compound  space group  functional  result
Ba2YScTe5  Cmc2_1  r2SCAN+rVV10 shifted to the HSE06 gap  RI at 589 nm (along a) 3.19; index of refraction for b-polarized light (589 nm) 3.32; n (E ∥ c, λ = 589 nm) 3.14
BiNiF5  C2/c  r2SCAN+U shifted to the HSE06 gap  static refractive index n(0) 1.64; electronic part of the relative permittivity (ε_el) 2.70; refractive index n (λ = 589 nm) 1.67; double refraction at long wavelengths 0.035; birefringence at a wavelength of 589 nm 0.040; Abbe number 39